First-principles data

PtCo4Ni3 [Pmm2] was studied in DFT-PBEsol, where its mass density equals 11.35 g/cm3, its average nearest-neighbor distance equals 2.418 Å, its a-axis length equals 2.526 Å, its lattice parameter b equals 3.507 Å, its lattice constant c equals 10.03 Å and its ⟨d$_{NN}$⟩ (Pt site, 12-fold coordination) equals 2.571 Å.
YMn2C2 [I4/mmm] was studied in DFT-PBEsol, where its mass density equals 6.470 g/cm3, its average nearest-neighbor distance equals 2.121 Å, its a-axis length equals 3.467 Å, its lattice constant c equals 9.515 Å and its ⟨d$_{NN}$⟩ (C site, 5-fold coordination) equals 2.121 Å.
In$_{2}$B$_{4}$N$_{3}$As$_{3}$ [#38] was studied in r2SCAN+D3(BJ), where its mass density equals 4.666 g/cm3, its average nearest-neighbor distance equals 1.770 Å, its a-axis length equals 6.582 Å, its lattice parameter b equals 3.330 Å, its lattice constant c equals 17.53 Å and its average distance from the In site to the atoms in its nearest-neighbour shell equals 1.967 Å.
IrTeBr [#160] was studied in rVV10, where its mass density equals 8.322 g/cm3, its average nearest-neighbor distance equals 2.659 Å, its a-axis length equals 3.865 Å, its lattice constant c equals 18.49 Å and its ⟨d$_{NN}$⟩ (Ir site, 6-fold coordination) equals 2.679 Å.
Within DFT (r2SCAN), Hf$_{2}$MoGa$_{2}$ [#127] is found to have a mass density of 11.25 g/cm3, an average nearest-neighbor distance of 2.588 Å, an a-axis length of 6.909 Å, a lattice constant c of 3.662 Å and a ⟨d$_{NN}$⟩ (Hf site, 6-fold coordination) of 2.757 Å.
MoCoIrGe [#216] was studied in DFT (r2SCAN), where its mass density equals 13.09 g/cm3, its average nearest-neighbor distance equals 2.586 Å, its a-axis length equals 5.972 Å and its ⟨d$_{NN}$⟩ (Co site, 8-fold coordination) equals 2.586 Å.
Hf$_{3}$Co$_{2}$Ag$_{3}$ [#189] was studied in DFT (r2SCAN), where its mass density equals 12.03 g/cm3, its average nearest-neighbor distance equals 2.681 Å, its a-axis length equals 7.084 Å, its lattice constant c equals 3.103 Å and its ⟨d$_{NN}$⟩ (Ag site, 12-fold coordination) equals 2.950 Å.
Within DFT (r2SCAN), VAu$_{3}$ [#221] is found to have a mass density of 15.58 g/cm3, an average nearest-neighbor distance of 2.892 Å, an a-axis length of 4.090 Å and a ⟨d$_{NN}$⟩ (Au site, 12-fold coordination) of 2.892 Å.
Within hybrid DFT (HSE06), Zn5OTe4 [I-4] is found to have a mass density of 5.794 g/cm3, an average nearest-neighbor distance of 2.330 Å, an a-axis length of 9.182 Å, a lattice constant c of 5.802 Å and a ⟨d$_{NN}$⟩ (O site, 4-fold coordination) of 2.037 Å.
Within r2SCAN+D3(BJ), VTiSe3Te [Pm] is found to have a mass density of 5.700 g/cm3, an average nearest-neighbor distance of 2.538 Å, an a-axis length of 6.161 Å, a lattice parameter b of 3.481 Å, a lattice constant c of 6.294 Å and a conventional unit-cell parameter β of 90.46 °.
CaMg$_{2}$CdSe$_{4}$ [#69] was studied in hybrid DFT (HSE06), where its mass density equals 4.725 g/cm3, its average nearest-neighbor distance equals 2.787 Å, its a-axis length equals 5.686 Å, its lattice constant c equals 11.24 Å and its ⟨d$_{NN}$⟩ (Cd site, 6-fold coordination) equals 2.808 Å.
TlGeTe3 [P21/m] was studied in DFT-PBEsol, where its mass density equals 7.487 g/cm3, its average nearest-neighbor distance equals 2.882 Å, its a-axis length equals 5.541 Å, its lattice parameter b equals 4.244 Å, its lattice constant c equals 12.55 Å and its conventional unit-cell parameter β equals 97.39 °.
Na$_{6}$CdSn$_{2}$ [#12] was studied in DFT (r2SCAN), where its mass density equals 3.117 g/cm3, its average nearest-neighbor distance equals 3.041 Å, its a-axis length equals 10.25 Å, its lattice parameter b equals 5.458 Å, its lattice constant c equals 9.350 Å and its conventional unit-cell parameter β equals 96.63 °.
Within r2SCAN+rVV10, BF$_{2}$ [#14] is found to have a mass density of 2.251 g/cm3, an average nearest-neighbor distance of 1.329 Å, a conventional unit-cell parameter β of 125.5 ° and a min. NN distance for B of 1.326 Å. As measured, it has a density of 1.92 g/cm³ (monoclinic, calculated from unit cell).
Within DFT (r2SCAN), TiZnGa [#194] is found to have a mass density of 6.724 g/cm3, an average nearest-neighbor distance of 2.561 Å, an a-axis length of 4.195 Å, a lattice constant c of 5.931 Å and a ⟨d$_{NN}$⟩ (Ga site, 3-fold coordination) of 2.422 Å.
VMoP$_{2}$ [#164] was studied in DFT (r2SCAN), where its mass density equals 6.255 g/cm3, its average nearest-neighbor distance equals 2.406 Å, its a-axis length equals 3.186 Å and its lattice constant c equals 25.23 Å.
Within rev-vdW-DF2, C$_{2}$F$_{6}$Se [#11] is found to have a mass density of 2.809 g/cm3, an average nearest-neighbor distance of 1.508 Å, an a-axis length of 5.760 Å, a lattice parameter b of 7.639 Å, a lattice constant c of 5.907 Å and a conventional unit-cell parameter β of 99.18 °.
PdPtBi2O8 [P2/m] was studied in DFT-PBEsol, where its mass density equals 9.143 g/cm3, its average nearest-neighbor distance equals 2.027 Å, its a-axis length equals 4.765 Å, its lattice parameter b equals 6.670 Å, its lattice constant c equals 4.843 Å and its conventional unit-cell parameter β equals 90.63 °.
RuCu$_{3}$Al$_{4}$ [#123] was studied in DFT (r2SCAN), where its mass density equals 6.363 g/cm3, its average nearest-neighbor distance equals 2.554 Å, its a-axis length equals 3.043 Å, its lattice constant c equals 11.26 Å and its ⟨d$_{NN}$⟩ (Ru site, 8-fold coordination) equals 2.549 Å.
Within DFT (r2SCAN), Co2O3 [Cmcm] (remark: not the ground state) is found to have a mass density of 6.481 g/cm3, an average nearest-neighbor distance of 1.895 Å, an a-axis length of 2.823 Å, a lattice parameter b of 9.117 Å, a lattice constant c of 6.604 Å and an average distance from the Co site to the atoms in its nearest-neighbour shell of 2.043 Å. As measured, Co2O3 (phase not stated) has a density of 5.18 g/cm³ (given as specific gravity).
Within DFT (r2SCAN), Cr$_{8}$Ni [#139] is found to have a mass density of 7.814 g/cm3, an average nearest-neighbor distance of 2.407 Å, an a-axis length of 8.427 Å, a lattice constant c of 2.841 Å and a ⟨d$_{NN}$⟩ (Ni site, 14-fold coordination) of 2.624 Å.
Within DFT (r2SCAN), In$_{5}$GaAl$_{2}$N$_{4}$As$_{4}$ [#6] is found to have a mass density of 5.603 g/cm3, an average nearest-neighbor distance of 2.144 Å, an a-axis length of 6.605 Å, a lattice parameter b of 3.793 Å, a lattice constant c of 12.65 Å and a conventional unit-cell parameter β of 99.90 °.
Within hybrid DFT (HSE06), Zn$_{2}$Hg$_{2}$SSe$_{2}$Te [#38] is found to have a mass density of 6.593 g/cm3, an average nearest-neighbor distance of 2.508 Å, an a-axis length of 4.209 Å, a lattice parameter b of 8.416 Å, a lattice constant c of 12.08 Å and a ⟨d$_{NN}$⟩ (Hg site, 4-fold coordination) of 2.678 Å.
FeBr2 [C2/m] was studied in rVV10 (remark: not the ground state), where its mass density equals 4.754 g/cm3, its average nearest-neighbor distance equals 2.631 Å, its a-axis length equals 6.642 Å, its lattice parameter b equals 3.715 Å, its lattice constant c equals 6.106 Å and its conventional unit-cell parameter β equals 90.46 °. Experiment gives FeBr2 (P-3m1) a density of 4.6 g/cm³.